{"compound": "tungsten substituting for gallium together with added fluorine near the amorphous Al₂O₃/amorphous InGaZnO₄ interface", "system": "at a depth of 6.7 Å in amorphous InGaZnO₄ from interface 1", "method": "DFT-HSE06", "remark": "one site in one model; includes a wider rearrangement of the stack; not checked against measurements", "energy of reaction for passivation, atoms referenced to F₂ molecules, Fermi energy at midgap of a-InGaZnO₄ (negative = exothermic) [eV]": -1.83, "ΔE_pass for HF → passivated defect + 1/2 H₂, E_F at midgap of a-InGaZnO₄ (negative = exothermic) [eV]": 1.07}
{"compound": "an O vacancy with added F near the interface of amorphous SiO2 on amorphous InGaZnO4 (model 2)", "system": "1.3 Å into the amorphous InGaZnO4 from interface 2", "method": "HISS", "remark": "one site in one model; a lower structure may be missing; not checked against measurements", "energy of reaction for passivation, atoms referenced to F₂ molecules, Fermi energy at midgap of a-InGaZnO₄ (negative = exothermic) [eV]": -3.35, "ΔE_pass for HF → passivated defect + 1/2 H₂, E_F at midgap of a-InGaZnO₄ (negative = exothermic) [eV]": -0.31}